Computed values

With r2SCAN meta-GGA, we obtain for Li4Sn3O8 (R-3m) a mean voltage with Li down to 1.5 V of 1.98 V, a capacity for Li down to 1.5 V of 70 mAh/g, a change of volume with Li down to 1.5 V of -2 % and a share of the capacity that fully reducing Sn could supply of 100 %.
Calculations on dolomite-type MgSn(BO3)2 with r2SCAN meta-GGA yield a mean voltage with Li down to 1.5 V of 2.01 V, a capacity for Li down to 1.5 V of 411 mAh/g, a change of volume with Li down to 1.5 V of 59 % and a share of the capacity that fully reducing Sn could supply of 100 %.
With r2SCAN+U, we obtain for Mg3FeO4 (C2/m) a mean voltage with Li down to 1.5 V of 1.71 V, a capacity for Li down to 1.5 V of 174 mAh/g, a change of volume with Li down to 1.5 V of 15 % and a share of the capacity that fully reducing Fe could supply of 100 %.